formula  space group  functional  remark  result
YB2C2  P4/mbm  MS-B86bl  -  average volume per atom 10 A^3/atom
PtF$_3$ (platinum trifluoride)  R-3c, #167  r²SCAN  without LO-TO splitting  highest-frequency Γ mode without LO–TO splitting 513 cm^-1